Computed values

argutite (GeO<sub>2</sub>), Al atom occupying a Ge lattice site adjacent to an Al atom occupying a Ge lattice site (AlGe–AlGe), charge 0, spin 1, about Cs symmetry, nucleus: O with 2 Ge at 1.88 Å and 1 Al at 1.89 Å, 2.65 Å from the atom with the most spin, mean of 2 alike by r²SCAN on HSE06 geometries (remark: in a test radical the isotropic part was over 25% off the all-electron value) -> ¹⁷O hyperfine coupling (A<sub>xx</sub> + A<sub>yy</sub> + A<sub>zz</sub>)/3 -4.08 MHz, ¹⁷O dipolar hyperfine coupling T (A∥ = a<sub>iso</sub> + 2T) -3.89 MHz
alpha-Al2O3 (R-3c), Zn on Al's site next to a vacancy of O, charge +2, spin 1/2, about C1 symmetry, nucleus: O with 3 Al at 1.87 to 2.02 Å and 1 Zn at 2.00 Å, with the most spin by r²SCAN on HSE06 geometries (remark: in a test radical the isotropic part was over 25% off the all-electron value) -> ¹⁷O hyperfine coupling (A<sub>xx</sub> + A<sub>yy</sub> + A<sub>zz</sub>)/3 -33.0 MHz, ¹⁷O dipolar hyperfine coupling T (A∥ = a<sub>iso</sub> + 2T) -29.0 MHz
monoclinic HfO<sub>2</sub> (P2<sub>1</sub>/c, #14), interstitial Ag atom (Ag<sub>i</sub>), charge 0, spin 1/2, about C1 symmetry, nucleus: O with 4 Hf at 2.11 to 2.32 Å, 2.9 Å from the atom with the most spin by PBEsol on HSE06 geometries (remark: this charge is never the stable one) -> ¹⁷O hyperfine coupling (A<sub>xx</sub> + A<sub>yy</sub> + A<sub>zz</sub>)/3 -8.24 MHz, ¹⁷O dipolar hyperfine coupling T (A∥ = a<sub>iso</sub> + 2T) -6.43 MHz, quadrupolar coupling constant χ of oxygen-17 0.43 MHz, atomic spin population (Voronoi partitioning) 0.059 electrons
rutile TiO<sub>2</sub> (P4<sub>2</sub>/mnm, #136), Al atom occupying a Ti lattice site adjacent to an interstitial H atom (Al<sub>Ti</sub>–H<sub>i</sub>), charge +1, spin 1/2, about C1 symmetry, nucleus: O with 2 Ti at 1.85 to 2.06 Å and 1 Al at 1.95 Å, 2.68 Å from the atom with the most spin by DFT-HSE06 -> ¹⁷O hyperfine coupling (A<sub>xx</sub> + A<sub>yy</sub> + A<sub>zz</sub>)/3 -6.97 MHz, ¹⁷O dipolar hyperfine coupling T (A∥ = a<sub>iso</sub> + 2T) -4.26 MHz, atomic spin population (Voronoi partitioning) 0.023 electrons, atomic s spin population ρ<sub>s</sub> (PAW sphere) 0.001 electrons, local p-channel spin population (PAW-sphere projection) 0.021 electrons
HfZrO<sub>4</sub> (Pc, #7), Ga atom occupying a Hf lattice site adjacent to a Sc atom occupying a Hf lattice site (GaHf–ScHf), polar orthorhombic phase, Hf and Zr in alternate (001) planes, charge -1, spin 1/2, about C1 symmetry, nucleus: O with 1 Hf at 2.03 Å, 1 Ga at 2.06 Å and 1 Zr at 2.15 Å, 2.52 Å from the atom with the most spin by r²SCAN on HSE06 geometries (remark: this charge is never the stable one; in a test radical the isotropic part was over 25% off the all-electron value) -> ¹⁷O hyperfine coupling (A<sub>xx</sub> + A<sub>yy</sub> + A<sub>zz</sub>)/3 -23.6 MHz, ¹⁷O dipolar hyperfine coupling T (A∥ = a<sub>iso</sub> + 2T) -20.4 MHz
monoclinic ZrO<sub>2</sub> (P2<sub>1</sub>/c, #14), Rh atom occupying a Zr lattice site (RhZr), charge +1, spin 1, about C1 symmetry, nucleus: O with 4 Zr at 2.14 to 2.29 Å, 3.71 Å from the atom with the most spin by DFT-HSE06 -> ¹⁷O hyperfine coupling (A<sub>xx</sub> + A<sub>yy</sub> + A<sub>zz</sub>)/3 -1.88 MHz, ¹⁷O dipolar hyperfine coupling T (A∥ = a<sub>iso</sub> + 2T) -0.99 MHz, quadrupolar coupling constant χ of oxygen-17 -0.78 MHz, η<sub>EFG</sub> 0.84, atomic spin population (Voronoi partitioning) 0.011 electrons, atomic s spin population ρ<sub>s</sub> (PAW sphere) 0.001 electrons
β-Ga<sub>2</sub>O<sub>3</sub>, Fe atom occupying a Ga lattice site adjacent to a Li atom occupying a Ga lattice site (FeGa–LiGa), charge +1, spin 3, on the Ga site with 4 O at a mean 1.84 Å and the Ga site with 6 O at a mean 2.00 Å, about C1 symmetry, nucleus: O with 2 Ga at 1.90 to 2.02 Å and 1 Li at 1.95 Å, 4.61 Å from the atom with the most spin by DD-PBE0 on HSE06 geometries -> ¹⁷O hyperfine coupling (A<sub>xx</sub> + A<sub>yy</sub> + A<sub>zz</sub>)/3 -10.1 MHz, ¹⁷O dipolar hyperfine coupling T (A∥ = a<sub>iso</sub> + 2T) -21.4 MHz, quadrupolar coupling constant χ of oxygen-17 -12.7 MHz, atomic spin population (Voronoi partitioning) 0.842 electrons
hexagonal La<sub>2</sub>O<sub>3</sub> (P-3m1, #164), Sb atom occupying a La lattice site (SbLa), charge +1, spin 1/2, about C3v symmetry, nucleus: O with 4 La at 2.35 to 2.48 Å, 3.99 Å from the atom with the most spin by DFT-HSE06 (remark: this charge is never the stable one) -> ¹⁷O hyperfine coupling (A<sub>xx</sub> + A<sub>yy</sub> + A<sub>zz</sub>)/3 -1.73 MHz, ¹⁷O dipolar hyperfine coupling T (A∥ = a<sub>iso</sub> + 2T) -1.20 MHz, quadrupolar coupling constant χ of oxygen-17 -0.58 MHz, η<sub>EFG</sub> 0.00, atomic spin population (Voronoi partitioning) 0.012 electrons, local p-channel spin population (PAW-sphere projection) 0.006 electrons
hafnon (HfSiO<sub>4</sub>), La atom occupying a Hf lattice site adjacent to an interstitial H atom (La<sub>Hf</sub>–H<sub>i</sub>), charge +2, spin 1, about C1 symmetry, nucleus: O with 1 Si at 1.65 Å and 1 Hf at 2.09 Å, with the most spin by PBEsol on HSE06 geometries (remark: the defect's images may have set the spin's place) -> ¹⁷O hyperfine coupling (A<sub>xx</sub> + A<sub>yy</sub> + A<sub>zz</sub>)/3 -16.9 MHz, ¹⁷O dipolar hyperfine coupling T (A∥ = a<sub>iso</sub> + 2T) -34.5 MHz, quadrupolar coupling constant χ of oxygen-17 -6.35 MHz, atomic spin population (Voronoi partitioning) 0.433 electrons
alpha-quartz SiO<sub>2</sub>, C atom occupying an O lattice site adjacent to a Zr atom occupying a Si lattice site (CO–ZrSi), charge +1, spin 1/2, about C1 symmetry, nucleus: O with 2 Si at 1.60 to 1.62 Å, 2.88 Å from the atom with the most spin by DFT-HSE06 (remark: a lower, rearranged state exists) -> ¹⁷O hyperfine coupling (A<sub>xx</sub> + A<sub>yy</sub> + A<sub>zz</sub>)/3 -6.42 MHz, ¹⁷O dipolar hyperfine coupling T (A∥ = a<sub>iso</sub> + 2T) -3.59 MHz, quadrupolar coupling constant χ of oxygen-17 -5.14 MHz, η<sub>EFG</sub> 0.21, atomic spin population (Voronoi partitioning) 0.020 electrons, atomic s spin population ρ<sub>s</sub> (PAW sphere) 0.001 electrons
cubic Y<sub>2</sub>O<sub>3</sub>, Si atom occupying an Y lattice site adjacent to a Si atom occupying an Y lattice site (SiY–SiY), charge +1, spin 1/2, on the Y site with 6 O at a mean 2.28 Å and the Y site with 6 O at a mean 2.28 Å, about C1 symmetry, nucleus: O with 4 Y at 2.22 to 2.39 Å, 2.39 Å from the atom with the most spin by PBEsol on HSE06 geometries (remark: this charge is never the stable one) -> ¹⁷O hyperfine coupling (A<sub>xx</sub> + A<sub>yy</sub> + A<sub>zz</sub>)/3 -15.4 MHz, ¹⁷O dipolar hyperfine coupling T (A∥ = a<sub>iso</sub> + 2T) -2.81 MHz, quadrupolar coupling constant χ of oxygen-17 -1.05 MHz, atomic spin population (Voronoi partitioning) 0.054 electrons